First-principles data

Crystal & Symmetry & System & Functional & Result \\
\hline
Sn$_{2}$S$_{3}$Se & - & two-dimensional crystal & r²SCAN & unit-cell edge length a 3.713 Å; lattice constant b 6.423 Å; mean nearest-neighbour distance 2.597 Å; vertical height h between the lowest and highest atoms 3.069 Å \\
Al$_{2}$PAs & P3m1 & external pressure of 1 GPa & GGA-PBE & unit-cell edge length a 3.947 Å; unit-cell edge length c 12.97 Å; mass density 3.034 g/cc; mean nearest-neighbour distance 2.407 Å; minimum distance from P to its nearest neighbors 2.383 Å; longest center-to-vertex distance in the P coordination polyhedron 2.402 Å \\